{"compound": "trigonal SnSr2Se3", "space_group": "P-3m1, No. 164", "method": "r2SCAN+rVV10 shifted to the HSE06 gap", "refractive index perpendicular to the c axis at 589 nm": 3.00, "c-axis refractive index at 589 nm": 2.96}
{"compound": "Na5SrNbP4", "space_group": "Cc", "method": "r2SCAN shifted to the HSE06 gap", "refractive index nb at 589 nm": 3.21, "589 nm refractive index along an indicatrix axis inclined at 29° to a": 3.22, "n(589 nm) at 29° from c": 3.42}
{"compound": "C3H14F5N", "space_group": "P-1", "method": "r2SCAN+rVV10 shifted to the HSE06 gap", "refractive index at 589 nm in a direction 33° from the b axis": 1.39, "n(589 nm) at 35° from c": 1.41, "refractive index at 589 nm in a direction 58° from the b axis": 1.43}
{"compound": "Sr8Ga16S31", "space_group": "P1", "method": "r2SCAN shifted to the HSE06 gap", "refractive index at 589 nm normal to the ab plane": 2.25, "refractive index at 589 nm in a direction 8° from the b axis": 2.36, "589 nm refractive index along an indicatrix axis inclined at 37° to a": 2.47}
{"compound": "hexagonal AgLaO2", "space_group": "P63/mmc, No. 194", "method": "r2SCAN shifted to the HSE06 gap", "refractive index perpendicular to the c axis at 589 nm": 2.16, "c-axis refractive index at 589 nm": 2.08}
{"compound": "rhombohedral tellurium", "space_group": "R-3, No. 148", "method": "r2SCAN+rVV10 shifted to the HSE06 gap", "refractive index perpendicular to the c axis at 589 nm": 5.18, "c-axis refractive index at 589 nm": 4.17, "observed": "Te (P3121): refractive index = 4.8 (in the basal plane, below the absorption edge), refractive index = 6.2483 (at 10600 nm, along c)"}
{"compound": "trigonal Ta2AcRb3O8", "space_group": "P-3m1, No. 164", "method": "r2SCAN shifted to the HSE06 gap", "refractive index perpendicular to the c axis at 589 nm": 1.73, "c-axis refractive index at 589 nm": 1.79}
{"compound": "monoclinic EuP5O14", "space_group": "P21/c, No. 14", "method": "r2SCAN shifted to the HSE06 gap", "n(589 nm) at 24° from c": 1.59, "refractive index nb at 589 nm": 1.60, "589 nm refractive index along an indicatrix axis inclined at 23° to a": 1.61}
{"compound": "tetragonal CrGaCoO4", "space_group": "P4122, No. 91", "method": "r2SCAN+U shifted to the HSE06 gap", "refractive index perpendicular to the c axis at 589 nm": 2.06, "c-axis refractive index at 589 nm": 2.07}
{"compound": "monoclinic ZrY2Cs2S6", "space_group": "C2/m, No. 12", "method": "r2SCAN+rVV10 shifted to the HSE06 gap", "refractive index at 589 nm normal to the ab plane": 2.24, "refractive index along the a axis at 589 nm": 2.40, "refractive index nb at 589 nm": 2.41}
{"compound": "SrCrAtO6", "space_group": "P312", "method": "r2SCAN shifted to the HSE06 gap", "refractive index perpendicular to the c axis at 589 nm": 1.03, "c-axis refractive index at 589 nm": 2.02}
{"compound": "monoclinic PbKRbS2", "space_group": "C2/m, No. 12", "method": "r2SCAN+rVV10 shifted to the HSE06 gap", "n(589 nm) at 13° from c": 2.11, "589 nm refractive index along an indicatrix axis inclined at 26° to a": 2.26, "refractive index nb at 589 nm": 2.46}
{"compound": "2-manganese tetraphosphide", "method": "r2SCAN shifted to the HSE06 gap", "589 nm refractive index along an indicatrix axis inclined at 27° to a": 4.07, "refractive index at 589 nm in a direction 45° from the b axis": 4.26, "n(589 nm) at 7° from c": 4.53}
{"compound": "rhombohedral Sr6YRhB6O18", "space_group": "R-3, No. 148", "method": "r2SCAN shifted to the HSE06 gap", "refractive index perpendicular to the c axis at 589 nm": 1.79, "c-axis refractive index at 589 nm": 1.81}
{"compound": "monoclinic WLa2BaO7", "space_group": "P21/c, No. 14", "method": "r2SCAN shifted to the HSE06 gap", "refractive index nb at 589 nm": 2.16, "589 nm refractive index along an indicatrix axis inclined at 39° to a": 2.17, "n(589 nm) at 24° from c": 2.19}
{"compound": "tetragonal Mn2Rb3Cl2F5", "space_group": "I4/mmm, No. 139", "method": "r2SCAN+U shifted to the HSE06 gap", "refractive index perpendicular to the c axis at 589 nm": 1.57, "c-axis refractive index at 589 nm": 1.60}
{"compound": "orthorhombic Mo3LiRbO10", "space_group": "Pnma, No. 62", "method": "r2SCAN shifted to the HSE06 gap", "refractive index along the a axis at 589 nm": 2.09, "refractive index nb at 589 nm": 2.07, "c-axis refractive index at 589 nm": 2.07}
{"compound": "orthorhombic AuCeFrS3", "space_group": "Cmcm, No. 63", "method": "r2SCAN+rVV10 shifted to the HSE06 gap", "refractive index along the a axis at 589 nm": 3.57, "refractive index nb at 589 nm": 2.61, "c-axis refractive index at 589 nm": 3.84}
{"compound": "monoclinic Ac2ErHoO6", "space_group": "P21/c, No. 14", "method": "r2SCAN shifted to the HSE06 gap", "refractive index at 589 nm normal to the ab plane": 2.00, "refractive index nb at 589 nm": 2.02, "refractive index along the a axis at 589 nm": 2.03}
{"compound": "orthorhombic NbAcCa2N4", "space_group": "Pmn21, No. 31", "method": "r2SCAN shifted to the HSE06 gap", "refractive index along the a axis at 589 nm": 2.49, "refractive index nb at 589 nm": 2.45, "c-axis refractive index at 589 nm": 2.45}
{"compound": "monoclinic Fe2Cu2Y4Sr2O13", "space_group": "C2/c, No. 15", "method": "r2SCAN+U shifted to the HSE06 gap", "refractive index at 589 nm normal to the bc plane": 2.04, "c-axis refractive index at 589 nm": 2.22, "refractive index nb at 589 nm": 2.24}
{"compound": "triclinic C6H10", "space_group": "P-1, No. 2", "method": "r2SCAN+rVV10 shifted to the HSE06 gap", "index of refraction at 589 nm almost perpendicular to the ab-plane": 1.60, "refractive index at 589 nm in a direction 49° from the b axis": 1.64, "589 nm refractive index along an indicatrix axis inclined at 20° to a": 1.79}
{"compound": "triclinic Hf2ON2", "space_group": "P1, No. 1", "method": "r2SCAN shifted to the HSE06 gap", "n(589 nm) at 17° from c": 2.57, "refractive index at 589 nm in a direction 36° from the b axis": 2.57, "589 nm refractive index along an indicatrix axis inclined at 52° to a": 2.60}
{"compound": "rhombohedral Tl3TeO3F3", "space_group": "R3m, No. 160", "method": "r2SCAN shifted to the HSE06 gap", "refractive index perpendicular to the c axis at 589 nm": 2.02, "c-axis refractive index at 589 nm": 1.98}
{"compound": "orthorhombic Al5Sb3Po3", "space_group": "Pmm2, No. 25", "method": "r2SCAN+rVV10 shifted to the HSE06 gap", "refractive index along the a axis at 589 nm": 3.46, "refractive index nb at 589 nm": 3.71, "c-axis refractive index at 589 nm": 3.76}
{"compound": "orthorhombic CdTbCsTe3", "space_group": "Cmcm, No. 63", "method": "r2SCAN+rVV10 shifted to the HSE06 gap", "refractive index along the a axis at 589 nm": 2.92, "refractive index nb at 589 nm": 2.65, "c-axis refractive index at 589 nm": 2.89}
{"compound": "InTiMoO6", "space_group": "P42nm", "method": "r2SCAN+U shifted to the HSE06 gap", "refractive index perpendicular to the c axis at 589 nm": 2.72, "c-axis refractive index at 589 nm": 2.77}
{"compound": "LiWSb2O8", "space_group": "Cmmm", "method": "r2SCAN+U shifted to the HSE06 gap", "refractive index along the a axis at 589 nm": 2.33, "refractive index nb at 589 nm": 2.21, "c-axis refractive index at 589 nm": 2.27}
{"compound": "rhombohedral VNb6Tl2Cl18", "space_group": "R-3, No. 148", "method": "r2SCAN+U shifted to the HSE06 gap", "refractive index perpendicular to the c axis at 589 nm": 2.10, "c-axis refractive index at 589 nm": 2.18}
{"compound": "euclase (BeAlSiO5H)", "method": "r2SCAN shifted to the HSE06 gap", "589 nm refractive index along an indicatrix axis inclined at 35° to a": 1.62, "refractive index nb at 589 nm": 1.63, "n(589 nm) at 46° from c": 1.64, "observed": "refractive index = 1.655 (euclase, single crystal, at 589 nm, single value)"}
{"compound": "orthorhombic InSr2SbTe5", "space_group": "Cmc21, No. 36", "method": "r2SCAN+rVV10 shifted to the HSE06 gap", "refractive index along the a axis at 589 nm": 6.18, "refractive index nb at 589 nm": 3.62, "c-axis refractive index at 589 nm": 4.93}
{"compound": "rhombohedral PuKS2", "space_group": "R-3m, No. 166", "method": "r2SCAN+rVV10 shifted to the HSE06 gap", "refractive index perpendicular to the c axis at 589 nm": 2.62, "c-axis refractive index at 589 nm": 2.14}